With DFT (LDA), we obtain for ordered Zn0.5Hg0.5Se in P3m1 (remark: without LO-TO splitting) a highest zone-center phonon frequency of 230 cm⁻¹.